Computed values

When Zr at the coincidence interface of Ru(0001) with β-Si3N4(0001) (interfacial solute density of one atom per 1.58 nm², 25:3 surface cells in coincidence at 30°, Si3N4 side strained by 2.6% and 2.6%) is calculated with PBEsol (remark: the same calculation in r2SCAN missed its lab check; an idealized interface, with no sites tried inside the Si3N4; includes a transfer of charge that parted faces wouldn't have), the ΔW_sep per solute atom (Rice-Wang), solute on the Si3N4 fracture surface, negative for embrittlement is 0.80 eV.
When the reaction Hacac* → acac* + H* on Al/Ir-terminated IrAl(110) (Hacac: acetylacetone (enol), acac: acetylacetonate) is calculated with optB88-vdW//rev-vdW-DF2 (remark: not checked against measurements), the energy of reaction with all species adsorbed separately is -0.51 eV.